Computed values

At the DFT (LDA) level, the (010) monoclinic RbK₂SnSb₃ surface (Cm, no. 8) (10.8 Å thick layer) (remark: doubtful: it includes the strain energy of another functional's geometry) shows a surface energy of 0.4 J/m2.
At the r2SCAN+rVV10 level, the (10-10) hexagonal ZrNi₂Sn surface (P6₃/mmc, no. 194) (11.0 Å thick layer) shows a surface energy of 2.5 J/m2.
At the vdW-DF-cx level, the (001) NaCl-type gallium telluride surface (17.4 Å thick layer) (remark: doubtful: it includes the strain energy of another functional's geometry) shows a surface energy of 0.5 J/m2.
According to DFT-PBEsol, the (100) orthorhombic Rb₂AgVSe₄ surface (Fddd, no. 70) (7.4 Å thick layer) has a surface energy of 0.8 J/m2.
According to PET-MAD-S 1.6 (machine-learned potential), the (010) surface of V3Mo2Ru (Cmmm) (6.4 Å film) has a surface energy of 2.9 J/m2.
At the MACE-MPA-0 (machine-learned potential) level, the (110) tetragonal MgCo₅Ga₄ surface (P4/mmm, no. 123) (6.1 Å thick layer) shows a surface energy of 1.5 J/m2.
According to r2SCAN+SOC, the (110) surface of Hf8C2N3 (C2/m) (11.0 Å film) (remark: doubtful: it includes the strain energy of another functional's geometry) has a surface energy of 2.3 J/m2.
According to DFT (LDA), the (111) vacancy-ordered double perovskite cesium hafnium bromide surface (6.2 Å thick layer) (remark: doubtful: it includes the strain energy of another functional's geometry) has a surface energy of 0.1 J/m2.
At the DFT-PBEsol level, the (11-20) rhombohedral Au₂In₂SnBi surface (R3m, no. 160) (6.9 Å thick layer) shows a surface energy of 0.6 J/m2.
At the DFT-r2SCAN level, the (010) monoclinic BaFeN₃ surface (C2/m, no. 12) (8.9 Å thick layer) (remark: doubtful: the cells may be in different spin or electronic states, so their differences needn't come from the stated change) shows a surface energy of 0.5 J/m2.
At the DFT-HSE06 level, the (11-20) surface of Ga3AlPAs3 (P3m1) (7.9 Å film) shows a surface energy of 0.6 J/m2.
According to DFT-r2SCAN, the (11-20) trigonal CsInVCl₆ surface (P312, no. 149) (13.0 Å thick layer) (remark: not the ground state) has a surface energy of 0.3 J/m2.
At the DFT-HSE06 level, the (100) tetragonal ordered Cd₀.₂Zn₀.₈O surface (I-4, no. 82) (14.7 Å thick layer) shows a surface energy of 1.5 J/m2.
According to DFT-HSE06, the (10-10) hexagonal Ti₆AuAs₂ surface (P-62m, no. 189) (12.1 Å thick layer) (remark: doubtful: it includes the strain energy of another functional's geometry) has a surface energy of 2.1 J/m2.
At the DFT-HSE06 level, the (100) tetragonal CaAl₂Te₄ surface (P4/nbm, no. 125) (4.0 Å thick layer) shows a surface energy of 0.2 J/m2.
At the DFT-PBEsol level, the (10-11) surface of In3Se2 (R-3m) (3.5 Å film) shows a surface energy of 0.5 J/m2.
According to DFT-PBEsol, the (110) monoclinic Pt₂AgB surface (P2₁/m, no. 11) (12.5 Å thick layer) has a surface energy of 1.6 J/m2.
According to r2SCAN+D3(BJ), the (010) monoclinic Ba₃MoO₆ surface (C2/m, no. 12) (6.0 Å thick layer) has a surface energy of 0.7 J/m2.
At the DFT-PBEsol level, the (11-20) rhombohedral YZrN₂ surface (R-3m, no. 166) (13.2 Å thick layer) shows a surface energy of 2.6 J/m2.
At the DFT (LDA) level, the (001) monoclinic LaBiO₄ surface (C2/c, no. 15) (10.3 Å thick layer) (remark: doubtful: it includes the strain energy of another functional's geometry) shows a surface energy of 1.1 J/m2.
According to DFT-PBEsol, the (0001) hexagonal Ru₄Rh₃ surface (P6₃/m, no. 176) (6.4 Å thick layer) has a surface energy of 2.8 J/m2.
At the DFT-HSE06 level, the (11-20) trigonal ordered In₀.₂₅Al₀.₇₅As₀.₅Sb₀.₅ surface (P3m1, no. 156) (10.6 Å thick layer) shows a surface energy of 0.4 J/m2.
At the DFT-PBEsol level, the (11-20) hexagonal CoPdNi₂ surface (P-6m2, no. 187) (5.1 Å thick layer) shows a surface energy of 2.3 J/m2.
According to DFT (LDA), the (010) surface of AgTlS (Pnma) (8.7 Å film) (remark: doubtful: it includes the strain energy of another functional's geometry) has a surface energy of 0.5 J/m2.